First-principles data

- Fe2Al (space group I41/amd), (110) surface, 3.8 Å film: HISS computed energy gap 0.0 eV